cubic CaMnO₃ (calcium manganite) (space group Pm3̄m) was studied in r²SCAN+rVV10, where its density equals 4.64 g/cm³, its energy above competing phases equals 48 meV/atom and its cohesive energy equals 5.49 eV/atom.
Within r²SCAN, FeZrF6 (space group C2/m) is found to have a density of 3.36 g/cm³, an energy above competing phases of 24 meV/atom and a cohesive energy of 5.35 eV/atom.
Within r²SCAN+rVV10, AuInTe2 (space group Pna21) is found to have a density of 7.19 g/cm³, a cohesive energy of 3.10 eV/atom and a states at Fermi level of 0.003 per eV per atom.
Within r²SCAN, cubic VF₃ (vanadium(III) fluoride) (space group Pm3̄m) is found to have a density of 3.15 g/cm³, an energy above competing phases of 38 meV/atom, a cohesive energy of 5.07 eV/atom and a states at Fermi level of 0.81 per eV per atom. Experimentally, VF3 (R-3c) has a cohesive energy of 5.09 eV per atom (heats of formation). Experimentally, VF3 (hexagonal, R-3c) has a density of 3.363 g/cm³.